Q: What does r²SCAN give for Pb<sub>4</sub>Cd<sub>2</sub>SnTe<sub>7</sub> (#8)?
A: The a is 7.816 Å, the lattice parameter b is 4.513 Å and the unit cell dimension c is 25.90 Å.

Q: What does HSE give for LaYAgAl(110) surface (#99) (slab thickness = 7.6 Å)?
A: The D(E) averaged from about 0.2 eV below to about 0.2 eV above E<sub>F</sub> is 0.625 states/eV per atom.

Q: What does PET-OMAD-S (machine-learned potential) give for Ti<sub>4</sub>MoIr<sub>3</sub> (#139)?
A: The bulk modulus K is 214 GPa.

Task: estimate the GGA-PBEsol result for the (100) surface of LiFeCl4 (I-4) (11.1 Å film).
Answer: highest spin magnetic moment among all atomic sites 3.670 Bohr magnetons

Task: estimate the mBEEF result for a neutral vacant Mg site in RbNaMg<sub>2</sub>Bi<sub>2</sub> (#99) (24-atom supercell, elemental reference states) (remark: doubtful: it includes the strain energy of another functional's geometry).
Answer: E<sub>f</sub> 1.95 eV

Task: estimate the r²SCAN result for an ultrathin sheet of Ta<sub>2</sub>WMo<sub>2</sub>S<sub>10</sub>.
Answer: a 3.260 Å, lattice parameter b 14.22 Å and height difference Δz between the highest and lowest atoms 3.109 Å

Task: estimate the r2SCAN+rVV10 result for Rh<sub>2</sub>Zn (#139).
Answer: D(E) averaged from about 0.2 eV below to about 0.2 eV above E<sub>F</sub> 1.184 states/eV per atom and average Fermi velocity 3.020 10⁵ m/s

Task: estimate the HSE result for Ca<sub>2</sub>ScAg<sub>3</sub> (#123).
Answer: E<sub>form</sub> -0.25 eV per atom

Task: estimate the HSE result for Ca<sub>2</sub>NiTe<sub>4</sub>O<sub>10</sub>Cl<sub>2</sub> (#2).
Answer: a 5.502 Å, lattice parameter b 7.185 Å and unit cell dimension c 8.775 Å

Task: estimate the SevenNet-l3i5 (machine-learned potential) result for IrNiO<sub>4</sub> (#109).
Answer: G<sub>VRH</sub> 39.05 GPa, aggregate Young's modulus Y (VRH) 106.2 GPa, C11 277.2 GPa, C12 15.62 GPa, C13 75.79 GPa and C33 253.0 GPa

Q: What does GGA-PBEsol give for a Na atom occupying a Nb lattice site in wolframite-type scandium orthoniobate (substituted fraction x = 1/4)?
A: The net μ<sub>spin</sub> per cell is 4 Bohr magnetons and the highest spin magnetic moment among all atomic sites is 0.667 Bohr magnetons.

Q: What does HSE give for AgHgSI (#19)?
A: The computed lowest direct band-gap energy E<sub>dir</sub> is 2.554 eV.

Task: estimate the rVV10 result for a Mo atom occupying a Sn lattice site in 4H-stannic sulfide (substituted fraction x = 1/8) (remark: doubtful).
Answer: substitutional energy -0.11 eV

Task: estimate the GGA-PBEsol result for Cs3GaAs2 (C2/c).
Answer: electron band mass 0.25 m₀

Task: estimate the LDA result for a C atom occupying a N lattice site (site 5 of 6) in ScIn<sub>4</sub>GaN<sub>6</sub> (#8) (substituted fraction x = 1/18) (remark: doubtful).
Answer: computed largest spacing between adjacent energy levels near the Fermi level 0.305 eV

Q: What does r2SCAN+D3(BJ)-ATM give for Rb<sub>2</sub>TaF<sub>2</sub>Br<sub>4</sub>(110) surface (#12) (slab thickness = 17.8 Å)?
A: The workfunction is 3.66 eV.